DFT results

Calculations on Mn-substituted 3C-SiC (F-43m) at a doping level of 1.5×10²¹ atoms/cm³ (3.12% of C lattice positions) (periodic array of neutral dopants, at the undoped r2SCAN lattice, site symmetry m, no spin-orbit coupling) with HSE06 on r2SCAN geometries (remark: not checked against measurements) yield a calculated undoped host band gap of 2.223 eV.

Calculations on V-doped β-Ga$_2$O$_3$ (C2/m, 8.33% of Ga sites substituted, 3.2×10²¹ cm⁻³) (periodic array of neutral dopants, site beside 6 O, at the undoped r2SCAN lattice, no spin-orbit coupling) with HSE06 on r2SCAN geometries (remark: not checked against measurements) yield a calculated undoped host band gap of 4.151 eV.

Calculations on heavily doped Ge (Fd-3m) with Cd substituting for 1.56% of the host atoms (6.8×10²⁰ cm⁻³) (periodic array of neutral dopants, at the undoped r2SCAN lattice, no spin-orbit coupling, conduction band edge taken at L) with HSE06 on r2SCAN geometries (remark: not checked against measurements; the band edge that is followed isn't the host's outermost in this method) yield a calculated undoped host band gap of 0.734 eV.

With HSE06 on r2SCAN geometries, we obtain for GaAlAs2 (P-4m2) with O on 6.25% of the As sites (1.4×10²¹ cm⁻³) (ordered alloy, periodic array of neutral dopants, at the undoped r2SCAN lattice, site symmetry mm2, no spin-orbit coupling) (remark: not checked against measurements) a calculated undoped host band gap of 1.824 eV.

With DFT (r2SCAN), we obtain for germanium-doped diamond (Fd-3m, 1.56% of C sites substituted, 2.8×10²¹ cm⁻³) (periodic array of neutral dopants, at the undoped r2SCAN lattice, no spin-orbit coupling) (remark: not checked against measurements) a calculated undoped host band gap of 4.331 eV and a calculated lowest unoccupied minus highest occupied band energy in the doped supercell over the k-point set of 4.058 eV.

Calculations on GaN (hexagonal, P63mc) with 6.25% Ti occupancy on the Ga site (2.7×10²¹ cm⁻³) (periodic array of neutral dopants, at the undoped r2SCAN lattice, site symmetry m, no spin-orbit coupling) with HSE06 on r2SCAN geometries (remark: not checked against measurements) yield a calculated undoped host band gap of 3.199 eV.

Calculations on 2H-MoSe$_2$ (P63/mmc) doped on the Se site to Cl/(Cl + Se) = 6.25% (2.0×10²¹ cm⁻³) (bulk layered crystal, periodic array of neutral dopants, at the undoped r2SCAN+rVV10 lattice, site symmetry 3m, no spin-orbit coupling) with r2SCAN on r2SCAN+rVV10 geometries (remark: not checked against measurements) yield a calculated undoped host band gap of 0.998 eV.

With DFT (r2SCAN), we obtain for InAlP2 (P-4m2) with Mg on 3.12% of the Al sites (3.4×10²⁰ cm⁻³) (ordered alloy, periodic array of neutral dopants, at the undoped r2SCAN lattice, no spin-orbit coupling) (remark: not checked against measurements) a calculated undoped host band gap of 1.919 eV.

Calculations on wurtzite CdS (P63mc) with Al on 1.39% of the Cd sites (2.8×10²⁰ cm⁻³) (periodic array of neutral dopants, at the undoped r2SCAN+rVV10 lattice, no spin-orbit coupling) with TASK on r2SCAN geometries (remark: not checked against measurements) yield a calculated undoped host band gap of 2.785 eV.

Calculations on CdTe:Cl (F-43m, N_Cl = 4.5×10²⁰ cm⁻³, 3.12% of Te sites) (periodic array of neutral dopants, at the undoped r2SCAN+rVV10 lattice, no spin-orbit coupling) with DFT (r2SCAN) (remark: not checked against measurements) yield a calculated undoped host band gap of 1.208 eV.

With LAK on r2SCAN geometries, we obtain for Ta-doped β-Ga$_2$O$_3$ (C2/m, 8.33% of Ga sites substituted, 3.2×10²¹ cm⁻³) (periodic array of neutral dopants, site beside 6 O, at the undoped r2SCAN lattice, site symmetry m, no spin-orbit coupling) (remark: not checked against measurements) a calculated undoped host band gap of 3.246 eV.

Calculations on AlN (P63mc) with Sn on 1.39% of the Al sites (6.7×10²⁰ cm⁻³) (periodic array of neutral dopants, at the undoped r2SCAN lattice, no spin-orbit coupling) with TASK on r2SCAN geometries (remark: not checked against measurements) yield a calculated undoped host band gap of 5.874 eV and a calculated lowest unoccupied minus highest occupied band energy in the doped supercell over the k-point set of 0.837 eV.